BaTa₆O₁₆ (#38) was studied in DFT (r2SCAN), where its density equals 8.14 g/cm³, its energy above competing phases equals 7 meV/atom and its cohesive energy equals 7.30 eV/atom. Within DFT (r2SCAN), ZrGa (Pnma) is found to have a density of 6.95 g/cm³, an energy above competing phases of -52 meV/atom, a cohesive energy of 4.99 eV/atom and a states at Fermi level of 0.50 per eV per atom. Within r2SCAN+rVV10, cubic Ca₂Ge is found to have a density of 2.79 g/cm³, an energy above competing phases of 10 meV/atom and a cohesive energy of 3.56 eV/atom. Within r2SCAN+rVV10, C11b TaNi₂ is found to have a density of 12.92 g/cm³, an energy above competing phases of 8 meV/atom, a cohesive energy of 6.37 eV/atom and a states at Fermi level of 0.39 per eV per atom. Within DFT (r2SCAN), MnCo₅Al₂ (#139) is found to have a density of 7.27 g/cm³, an energy above competing phases of 39 meV/atom, a cohesive energy of 4.55 eV/atom and a states at Fermi level of 0.24 per eV per atom. cubic LiZnSb was studied in DFT (r2SCAN), where its density equals 5.05 g/cm³ and its cohesive energy equals 2.31 eV/atom. As measured, LiZnSb (GaGeLi type, P63mc) has a density of 5.222 g/cm³. Within r2SCAN+U, Li₄Cu₃Mn₃Sn₂O₁₆ (#8) is found to have a density of 5.18 g/cm³ and an energy above competing phases of 49 meV/atom. ZrCoZn (#74) was studied in DFT (r2SCAN), where its density equals 7.79 g/cm³, its energy above competing phases equals 76 meV/atom, its cohesive energy equals 4.18 eV/atom and its states at Fermi level equals 0.66 per eV per atom. Within r2SCAN+rVV10, Zn2Ge2SbP3 (C2) is found to have a density of 4.72 g/cm³, an energy above competing phases of 43 meV/atom and a cohesive energy of 3.29 eV/atom. Zn₁₁BeTi₂₄O₆₀ (#44) was studied in DFT (r2SCAN), where its density equals 3.74 g/cm³, its energy above competing phases equals 128 meV/atom and its cohesive energy equals 5.97 eV/atom. Within DFT (r2SCAN), Mg₂Ge₃O₈ (#212) is found to have a density of 4.67 g/cm³, an energy above competing phases of 47 meV/atom and a cohesive energy of 5.09 eV/atom. Within r2SCANh, GaAl35As18P18 (Pm) is found to have a density of 3.12 g/cm³ and an energy above competing phases of 9 meV/atom. Within r2SCAN+rVV10, Ag₂PbSeS₂ (#36) is found to have a density of 6.01 g/cm³, an energy above competing phases of 162 meV/atom, a cohesive energy of 3.18 eV/atom and a states at Fermi level of 0.02 per eV per atom. RuPt₈Ga₇Sn₈ (#216) was studied in DFT (r2SCAN), where its density equals 10.81 g/cm³, its energy above competing phases equals 80 meV/atom, its cohesive energy equals 4.54 eV/atom and its states at Fermi level equals 0.37 per eV per atom. Within r2SCAN+rVV10, MgCN2 (R-3m) is found to have a density of 2.48 g/cm³, an energy above competing phases of -324 meV/atom and a cohesive energy of 5.57 eV/atom. Within DFT (r2SCAN), MnGaGe (#71) is found to have a density of 6.67 g/cm³, an energy above competing phases of 211 meV/atom, a cohesive energy of 3.26 eV/atom and a states at Fermi level of 0.36 per eV per atom. Within r2SCAN+rVV10, Tl₂HgBr₈ (#12) is found to have a density of 5.96 g/cm³, an energy above competing phases of 20 meV/atom and a cohesive energy of 2.12 eV/atom. As₈Se₃ (#166) was studied in r2SCAN+D4, where its density equals 5.53 g/cm³, its energy above competing phases equals 25 meV/atom and its states at Fermi level equals 0.09 per eV per atom. Within r2SCAN+D4, VSCl (#12) is found to have a density of 3.24 g/cm³ and an energy above competing phases of -1 meV/atom. Within DFT (r2SCAN), ordered SrZr₀.₁₂₅Ti₀.₈₇₅O₃ (#107) is found to have a density of 5.12 g/cm³, an energy above competing phases of 12 meV/atom and a cohesive energy of 6.48 eV/atom. Co₁₃Ni₂ (#2) was studied in DFT (r2SCAN), where its density equals 8.93 g/cm³, its energy above competing phases equals 22 meV/atom, its cohesive energy equals 4.71 eV/atom and its states at Fermi level equals 0.89 per eV per atom. Within HSEsol, Sr₈Ca₁₅ZnSb₁₆ (#8) is found to have a density of 3.94 g/cm³ and an energy above competing phases of 18 meV/atom. Ag₈Hg₄Ge₃TaTe₈S₈ (#5) was studied in r2SCAN+rVV10, where its density equals 6.47 g/cm³, its energy above competing phases equals 110 meV/atom, its cohesive energy equals 3.11 eV/atom and its states at Fermi level equals 0.10 per eV per atom. Mg₂Co₃O₈ (#12) was studied in DFT (r2SCAN), where its density equals 4.69 g/cm³, its energy above competing phases equals 25 meV/atom and its cohesive energy equals 4.79 eV/atom.